low-density a-InGaZnO4 (ρ = 5.24 g/cm³), O atom (bonded to 2 In and 1 Zn at 1.92 to 2.05 Å), defect-free, quenched sample 1 by r2SCAN with semicore states (remark: such values missed their lab check; a learned potential made the glass; the sign means little, as η is near 1) -> quadrupole coupling C_Q of ¹⁷O -5.25 MHz